crystal  symmetry  system  theory  remark  result
CaTiN₂O₈  C2/m  -  HSE06  -  computed E_gap 3.23 eV
Ca₂PdAu₃In₂ intermetallic  P3m1  at p = 1 GPa  LDA  -  volume per atom 20.4 Å^3/atom
TaTi₄S₇Se₃  P3m1  with the lattice vectors of TaSn₄S₇Se₃  vdW-DF  -  D(E) averaged from about 0.4 eV below to about 0.4 eV above E_F 0.563 states/eV per atom
rhombohedral BiAlO3  R3c  -  PBEsol  -  hole effective mass m_h* harmonically averaged over directions 1.573 m_0
Ir₂Ag₃Cu₂ intermetallic  C2/m  -  LDA  -  computed E_gap 0.00 eV
ZrCu₂Sn intermetallic  P6₃/mmc  -1.2% equibiaxial strain in (0001)  PBEsol  -  volume per atom 16.3 Å^3/atom
beta-indium(II) selenide  P6₃/mmc  -1% equibiaxial strain in (0001)  SevenNet-l3i5+D3(BJ) (machine-learned potential)  -  minimum optical phonon frequency ω_min at the Γ point (imaginary modes negative) 16.63 cm^-1
gold copper oxide AuCuO  P2₁/m  -  r2SCAN  -  volume per atom 15.1 Å^3/atom
CaIr₂In₉ intermetallic  P6/mmm  -  MACE-MPA-0 (machine-learned potential)  without LO-TO splitting  ω_max(Γ) 213 cm^-1
Zr2Sn  I4/mmm  -  LDA  -  heat of formation -0.56 eV atom⁻¹
LaNi intermetallic  Cmcm  -  HISS  doubtful: it relaxed to a cell whose proportions differ from the given one's by over 8%  D(E) averaged from about 0.2 eV below to about 0.2 eV above E_F 0.584 states/eV per atom; mean Fermi velocity ⟨v_F⟩ 5.509 10⁵ m/s
gadolinium titanium oxide GdTiO₃  P6₃/mmc  -  SevenNet-0 (machine-learned potential)  -  heat of formation -3.18 eV atom⁻¹
titanium oxide Ti₆O  P3̄1m  ε_[0001] = +2%, uniaxial  GFN1-xTB (tight binding)  -  strain-induced change in total energy 4.064 meV atom⁻¹; uniaxial normal stress (compression negative) 3.393 GPa
ScRuZn5  P4/mmm  -  HSE06  -  D(E) averaged from about 0.2 eV below to about 0.2 eV above E_F 0.504 states/eV per atom
Cd₂Zn₂Hg₂S₃Se₃  P1  P1 site ordering, fraction of unlike pairs = 75%  MACE-MPA-0 (machine-learned potential)  -  heat of formation -0.51 eV atom⁻¹
aluminum(II) oxide (AlO)  Imm2  -2% equibiaxial strain in (010)  LAK  -  computed minimum direct energy gap 2.830 eV